HSE06 gives ZrIrCoAl (No. 216) ((001) plane strained biaxially by +1.2%) (remark: without LO-TO splitting) a top zone-centre optical mode of 287 cm^-1.
rVV10+SOC gives Na₂RuBr₆ (No. 148) a N(E) within ~0.2 eV of EF of 0.564 states/eV per atom, a largest atomic spin magnetic moment of 1.349 μ_B and a magnitude of the largest atomic orbital magnetic moment of 0.254 μ_B.